Computed values

Calculations on the etch reaction YF3(s) + HCl(g) → YF2Cl(g) + HF(g) of bulk YF₃ crystal (Pnma) with HSE06-D3(BJ)//r2SCAN+rVV10 (remark: only r2SCAN+rVV10 has a lab check's verdict) yield an overall ΔE per removed atom of 4.44 eV.
With HSE06-D3(BJ)//r2SCAN+rVV10, we obtain for the reaction Zr* + 4 F* + SiBr4(g) → Zr vacancy + ZrF3Br(g) + SiFBr3(g) at a top Zr atom (originally bonded to 6 F) on β-ZrF4(-111) (1.80 nm² cell) (remark: r2SCAN+rVV10 missed its lab check on which materials etch) an overall ΔE per removed atom of 2.14 eV.
Calculations on the reaction Hf* + 4 F* + 4 CH3OH(g) → Hf vacancy + Hf(OCH3)4(g) + 4 HF(g) at a top Hf atom (originally bonded to 5 F and 1 O) on amorphous-phase HfO₂, θ(F) = 6.7 nm⁻² (1.19 nm² cell) with HSE06-D3(BJ)//r2SCAN+rVV10 (remark: r2SCAN+rVV10 missed its lab check on which materials etch; one patch of a glass that a learned potential made; the surface is metastable, as it has a lower form) yield an overall ΔE per removed atom of 5.68 eV.
With HSE06-D3(BJ)//r2SCAN+rVV10, we obtain for the reaction Al* + 3 F* + 3 HNMe2(g) → Al(NMe2)3(g) + 3 HF(g) at the added Al atom (originally bonded to 5 F) on α-AlF₃ (01-12) surface with one additional AlF₃ unit on it (1.92 nm² cell) (remark: r2SCAN+rVV10 missed its lab check on which materials etch) an overall ΔE per removed atom of 6.17 eV.